DFT results

We ran DFT (PBE) on WReOs<sub>7</sub>Pd (No. 38) and found that its volume is 14.5 Å³/atom.
When (PHClF)(PCl<sub>2</sub>F) (No. 1) is calculated with r2SCAN+D4, the density is 1.92 g/cm³ and the energy above competing phases is 109 meV/atom.